With r2SCAN+rVV10 with HSE06 band edges, we obtain for P4/mmm TlAlF4(001) on Fm-3m CaO(100) a valence band offset (film relative to the substrate) of -1.67 eV and a conduction band offset (film relative to the substrate) of -1.72 eV.

Calculations on the R-3c IrF3 (10-14)/R-3c RhF3 (10-14) heterointerface, fit 3 with r2SCAN+rVV10 with HSE06 band edges yield a valence band offset (film relative to the substrate) of 1.01 eV and a conduction band offset (film relative to the substrate) of 1.04 eV.

With r2SCAN+rVV10 with HSE06 band edges, we obtain for the F-43m CdTe (110)/Imma MgB7 (011) heterointerface a valence band offset (film relative to the substrate) of -0.380 eV and a conduction band offset (film relative to the substrate) of -1.24 eV.

With r2SCAN+rVV10 with HSE06 band edges, we obtain for the Pm-3m RbMnF3 (100)/F-43m AlSb (100) heterointerface a valence band offset (film relative to the substrate) of -3.07 eV and a conduction band offset (film relative to the substrate) of 0.863 eV.

With r2SCAN+rVV10 with HSE06 band edges, we obtain for the P6_3/mmc WSe2 (0001)/R-3m Ba3P2O8 (0001) heterointerface a valence band offset (film relative to the substrate) of 0.756 eV and a conduction band offset (film relative to the substrate) of -4.89 eV.

Calculations on the P2_1/c NdPO4 (010)/Fd-3m Si (110) heterointerface with r2SCAN+rVV10 with HSE06 band edges (remark: 4f levels left out) yield a valence band offset (film relative to the substrate) of -3.66 eV and a conduction band offset (film relative to the substrate) of 2.74 eV.

With r2SCAN+rVV10 with HSE06 band edges, we obtain for P3121 GeO2(10-11) on P42/nmc HfO2(100) a valence band offset (film relative to the substrate) of -0.896 eV and a conduction band offset (film relative to the substrate) of -1.77 eV.

With r2SCAN+rVV10 with HSE06 band edges, we obtain for the I-42m Ag2ZnSnS4 (103)/Pm-3m RbCaF3 (110) heterointerface a valence band offset (film relative to the substrate) of 4.33 eV and a conduction band offset (film relative to the substrate) of -3.06 eV.

With r2SCAN+rVV10 with HSE06 band edges, we obtain for the Pa-3 SrN2O6 (110)/Fd-3m Ca2Nb2O7 (110) heterointerface a valence band offset (film relative to the substrate) of -2.49 eV and a conduction band offset (film relative to the substrate) of 0.363 eV.

With r2SCAN+rVV10 with HSE06 band edges, we obtain for the Ia-3 Mg3P2 (110)/I-42d CuInSe2 (110) heterointerface a valence band offset (film relative to the substrate) of -0.540 eV and a conduction band offset (film relative to the substrate) of 0.950 eV.

With r2SCAN+rVV10 with HSE06 band edges, we obtain for the P6_3mc InN (10-10)/P-3m1 La2O3 (0001) heterointerface a valence band offset (film relative to the substrate) of 1.30 eV and a conduction band offset (film relative to the substrate) of -3.29 eV.

Calculations on the P4_2/nmc ZrO2 (001)/Ia-3 Sc2O3 (100) heterointerface with r2SCAN+rVV10 with HSE06 band edges yield a valence band offset (film relative to the substrate) of -0.579 eV and a conduction band offset (film relative to the substrate) of -0.572 eV.

Calculations on the P4/nmm BiOCl (001)/Pm-3m SrTiO3 (100) heterointerface with r2SCAN+rVV10 with HSE06 band edges yield a valence band offset (film relative to the substrate) of -1.90 eV and a conduction band offset (film relative to the substrate) of -1.87 eV.

Calculations on the Fm-3m GeTe (111)/P6_3/mmc WSe2 (0001) heterointerface with r2SCAN+rVV10 with HSE06 band edges yield a valence band offset (film relative to the substrate) of 0.780 eV and a conduction band offset (film relative to the substrate) of -0.354 eV.

With r2SCAN+rVV10 with HSE06 band edges, we obtain for F-43m SiC(110) on F-43m ScNiSb(110) a valence band offset (film relative to the substrate) of -1.43 eV and a conduction band offset (film relative to the substrate) of 0.436 eV.

Calculations on Pm-3m RbGeI3(110) on I-42d CuGaS2(101) with r2SCAN+rVV10 with HSE06 band edges yield a valence band offset (film relative to the substrate) of 0.206 eV and a conduction band offset (film relative to the substrate) of -1.62 eV.